{"compound": "KCrP2SeS6", "space_group": "C2", "method": "r2SCAN+rVV10", "mh* at 3° from [101] [m_0]": 1.7, "effective hole mass parallel to b [m_0]": 9.5, "mh* at 21° from [10−1] [m_0]": 15}